GGA-PBEsol run on silver indium sulfide Ag₃InS₂ (No. 72) finished: formation energy per atom = 0.00 eV per atom
LDA run on ruthenium rhodium nitride Ru₃RhN (No. 221) finished: vL (polycrystal) = 6.959 km s⁻¹, transverse elastic wave velocity in the polycrystal = 3.786 km s⁻¹, θD^el = 547.7 K
MACE-MPA-0+D3(BJ) (machine-learned potential) run on ZnSiO₃ (No. 12) finished: min. optical phonon freq. at Γ (imag. as negative) = 89.84 cm-1
GGA-PBEsol run on cubic Y₂O₃ finished: cell length a = 10.54 Å, density = 5.121 g/cm3, average nearest-neighbor distance = 2.240 Å, smallest separation between any yttrium atom and another atom = 2.237 Å; vs expt.: a = 10.6 Å (bixbyite, phase in directionally solidified NiO-Y2O3 eutectic, X-ray diffraction), density 5.03 g/cm³ (bcc)